Formula & Theory & Result \\
\hline
adsorbed CHCHCHCHC on silicon-terminated MoSi₂(101̄1) (hexagonal polymorph) & rev-vdW-DF2 & d_min(C–Si), adsorbate C to surface Si 1.88 Å; d_min(C–Mo), adsorbate C to surface Mo 2.28 Å; longest C-C bond length in the adsorbate 1.48 Å; r_max(C–H), adsorbate-internal bonds 1.10 Å \\
cyclo-C(CCH₃)CCHCHCH_ads at the Ni/Si-terminated NiSi(111) surface & rev-vdW-DF2 & d_min(C–Si), adsorbate C to surface Si 1.84 Å; d_min(C–Ni), adsorbate C to surface Ni 2.36 Å; longest C-C bond length in the adsorbate 1.51 Å \\
atomic C adsorbed on Si-terminated C49-TiSi2(021) (axes a < c < b) & rev-vdW-DF2 & d_min(C–Si), adsorbate C to surface Si 1.78 Å; d_min(C–Ti), adsorbate C to surface Ti 2.20 Å \\